{"formula": "LaLuTa2O8", "sg": "C2, no. 5", "xc": "r²SCAN+rVV10", "formation energy per atom [eV per atom]": -3.55}
{"formula": "Ra2LaBiO6", "sg": "R-3", "xc": "SOGGA", "formation energy per atom [eV per atom]": -2.39}